{"formula": "tetragonal intermetallic Hf₂TaCo", "sg": "P4/mmm, #123", "xc": "r2SCAN", "site moments (Hf) [μB]": -0.06, "site moments (Ta) [μB]": -0.06, "site moments (Co) [μB]": 1.37}
{"formula": "BaCd(CO3)2", "sg": "R-3", "xc": "r2SCAN", "electron effective mass [electron masses]": 0.85}
{"formula": "monoclinic SnAs₂O₄", "sg": "P2₁/c, #14", "xc": "r2SCAN", "nearest neighbours (As–O) [Å]": 1.76, "nearest neighbours (Sn–O) [Å]": 2.14}
{"formula": "orthorhombic GdGaO₃ (gadolinium orthogallate)", "sg": "Pnma, #62", "xc": "r2SCAN", "largest spin moment within a sphere [μB]": 6.86, "best other order less best altermagnet [meV per magnetic atom]": -0.6}
{"formula": "orthorhombic AgInGeS₃", "sg": "Cmcm, #63", "xc": "r2SCAN", "gap slope with pressure [meV/GPa]": -62.2, "calculated gap slope with log volume [eV]": 2.37, "calculated least direct gap slope with log volume [eV]": 2.41, "hydrostatic bulk modulus [GPa]": 38.1}
{"formula": "tetragonal cesium tantalum chloride Cs₃TaCl₇", "sg": "P4/mbm, #127", "xc": "r2SCAN+rVV10", "electrons per atom (filled shells, Cs 5p)": 6.0, "band centre from the valence band top (filled shells, Cs 5p) [eV]": -8.78, "electrons per atom (filled shells, Ta 5d)": 3.4, "electrons per atom (filled shells, Cl 3p)": 5.5, "band centre from the valence band top (filled shells, Cl 3p) [eV]": -4.22}
{"formula": "rhombohedral intermetallic NiPt₂Ag", "sg": "R3̄m, #166", "xc": "r2SCAN", "plasma frequency [eV]": 6.90, "rms Fermi velocity [×10⁵ m/s]": 6.36, "resistivity times mean free path [×10⁻¹⁶ Ω m²]": 7.67, "lowest plasma frequency [eV]": 5.30, "highest plasma frequency [eV]": 7.58, "resistivity times mean free path along best axis [×10⁻¹⁶ Ω m²]": 6.46}
{"formula": "monoclinic lithium cerium silver sulfide Li₃Ce₂AgS₆", "sg": "C2/m, #12", "xc": "r2SCAN shifted to the HSE06 gap", "calculated onset above band gap [eV]": 0.13, "onset of direct absorption at 10 per μm [eV]": 1.62, "direct absorption at 589 nm [per μm]": 38, "efficiency of an ideal solar cell 0.5 μm thick by direct absorption [%]": 29.4}